First-principles data

Within ωB97X-D3(BJ), gaseous In(OiPr)3⁺ (doublet, cation of: triisopropoxoindium) is found to have a shortest In-O distance (center to ligand) of 1.926 Å, a longest In-O distance (center to ligand) of 2.229 Å, a smallest O-In-O angle of 94 degrees and a largest O-In-O angle of 171 degrees.